Simulation summary

crystal, symmetry, case, method, result
intermetallic ScZr2Fe, #62, -, r2SCAN-L, D(E) averaged from about 0.4 eV below to about 0.4 eV above EF 1.111 states/eV per atom
Hf2InTe4, P2/m, "Ta substituting for Hf (site 1 of 2), 1 in 8", HSEsol, D(E) averaged from about 0.4 eV below to about 0.4 eV above EF 0.286 states/eV per atom
Hf2Se3Te, #156, "neutral selenium-site vacancy (site 4 of 6), 36-atom simulation cell", r2SCAN+D3(BJ), D(E) averaged from about 0.4 eV below to about 0.4 eV above EF 0.319 states/eV per atom
V6PdSb (vanadium palladium antimonide), #200, "gold on the palladium site, sublattice concentration 1/4", PBEsol, D(E) averaged from about 0.4 eV below to about 0.4 eV above EF 1.346 states/eV per atom; total spin magnetic moment of the cell 0.000 Bohr magnetons; largest local spin magnetic moment μ_spin 0.000 Bohr magnetons